compound & space group & case & method & remark & isotropic ¹⁷O hyperfine constant A$_{iso}$ [MHz] & anisotropic ¹⁷O hyperfine coupling constant b (A∥ = a + 2b) [MHz] \\
\hline
HfSiO$_4$ & I4$_1$/amd & Ge$_\text{Hf}$, charge +1, spin 1/2, about C1 symmetry, nucleus: O with 1 Si at 1.67 Å and 1 Hf at 2.16 Å, with the most spin & r2SCAN on HSE06 geometries & in a test radical the isotropic part was over 25% off the all-electron value & -78.4 & -96.8 \\